DFT results

Hf2ZrSnS8 in Pm; TM; calculated smallest direct gap: 1.270 eV
BaSeS in Cmcm, no. 63; optB86b-vdW; calculated smallest direct gap: 1.237 eV
Rb2TeBr4I2 in I4/m, no. 87, (101) surface plane, film 19.1 angstroms in thickness; HSE; calculated smallest direct gap: 2.562 eV
HgCs4P2 in R-3m, no. 166, (11-20) surface plane, film 15.3 angstroms in thickness; HSE; calculated smallest direct gap: 0.996 eV
ordered Rb0.2Na0.8I in C2/m, no. 12, (010) surface plane, film 6.9 angstroms in thickness; HSE03; calculated smallest direct gap: 3.671 eV
TiSiO4, (010)-cut slab, slab thickness of about 9 Å, surface indexed in the ordered cell; HSE; calculated smallest direct gap: 3.976 eV
SnCaF6 in Fm-3m, no. 225; MS2; calculated smallest direct gap: 6.155 eV
Fr2SnI4, (100) film, about 12 Å thick (on the ordered crystal's own axes); HISS; calculated smallest direct gap: 2.040 eV